Calculated properties

TaVB$_2$ (Pm, monoclinic)
functional: r2SCAN meta-GGA
volume per atom: 10.2 Å^3/atom

Ti2TeSe6, V substituting for Te in a sheet, 1 in 5
functional: DFT (PBEsol)
work function: 5.32 eV